Computed values

B2GP-PLYP-D3(BJ)//ωB97X-D3(BJ) gives the gas-phase ion-pair formation e⁻ + BCl3(OMe2) → BCl2(OMe2)⁺ + Cl⁻ + e⁻ (remark: not checked against measurements) a thermochemical threshold at 0 K of 6.50 eV.
ωB97X-D3(BJ) predicts that gaseous TaCl4(OMe)⁺ (doublet, cation of: tetrachloro(methoxo)tantalum) has a min. Ta-Cl distance (centre to ligand) of 2.239 Å, a maximum centre-to-ligand Ta–Cl distance of 2.421 Å, a tantalum–oxygen distance of 1.776 Å, a narrowest Cl–Ta–Cl angle of 63 °, a widest angle at tantalum between two Ta–Cl bonds of 143 ° and a smallest Cl–Ta–O bond angle of 105 °.
PBE0-D3(BJ)//ωB97X-D3(BJ) predicts that the gas-phase ion-pair formation e⁻ + CHFBr → CFBr⁺ + H⁻ + e⁻ (remark: not checked against measurements) has a thermochemical threshold at 0 K of 12.45 eV.
r2SCAN+rVV10 gives a free-standing (01-12) film of 8 cation layers cut from α (corundum, R-3c) Ga2O3 (indexed on a 5.0 × 5.0 × 13.4 Å cell, with 3 H2O taken up on each face per 27 Å² cell) (remark: not checked against measurements) a mean bond distance from surface O to its 4 nearest-neighbor cations of 2.00 Å, a mean QTAIM charge of surface O with 4 nearest-neighbour cations of -1.32 e, a mean surface M–(μ_1-OH) distance of 1.85 Å, an average net charge from Bader analysis of surface OH coordinated to 1 metal center of -0.66 e, a mean metal–ligand bond length of surface OH species attached to 3 metal centres of 2.05 Å and an average Bader charge of surface OH bonded to 3 cations of -0.67 e.